r2SCAN run on IrNb₃Pd₂ (P4/mmm, #123) finished: lowest optical phonon frequency at Γ (imaginary shown as negative) = 72.19 cm⁻¹
PBEsol run on AsGeTi (I4mm, #107) (remark: without LO-TO splitting) finished: highest phonon wavenumber at q = 0 (without LO–TO splitting) = 252 cm⁻¹
r2SCAN run on GaMnTi (I4mm, #107) finished: heat of formation = -0.24 eV per atom
r2SCAN+rVV10 run on LaNiPtSn (R3m, #160) finished: heat of formation = -0.73 eV per atom
LDA run on O₃Te (R3̄c, #167), +0.8% equibiaxial strain in (101̄0) finished: elastic strain energy = 1.045 meV per atom, average in-plane normal stress (+ tensile, − compressive) = 2.224 GPa
SOGGA run on Bi₂CaMn₂ (I4/mmm, #139), at 0.5 GPa finished: net spin moment = 0.00 μB/atom
BLYP run on Nb₂ZnZr₂ (I4/mmm, #139) finished: average volume per atom = 20.2 Å3/atom
r2SCAN run on C₄Si₃W (Amm2, #38) finished: cell length a = 3.069 Å, cell parameter along the b axis = 6.348 Å, c = 9.130 Å, mass per unit volume = 5.903 g cm⁻³, average nearest-neighbor distance = 1.902 Å, shortest center-to-vertex distance in the Si coordination polyhedron = 1.879 Å
r2SCAN run on MnP-type GePt, +1.5% biaxial strain parallel to (100), zero out-of-plane strain finished: average nearest-neighbor distance = 2.488 Å, shortest center-to-vertex distance in the Ge coordination polyhedron = 2.488 Å, largest Ge–ligand distance in the first coordination shell = 2.713 Å
Stillinger-Weber (force field) run on Cd₃STe₃Zn (R3m, #160) (remark: without LO-TO splitting) finished: highest phonon wavenumber at q = 0 (without LO–TO splitting) = 341 cm⁻¹
PBEsol run on KTlS (P3m1) finished: average volume per atom = 31.0 Å3/atom
r2SCAN run on Br₆CsInSr (P312, #149) finished: average volume per atom = 43.2 Å3/atom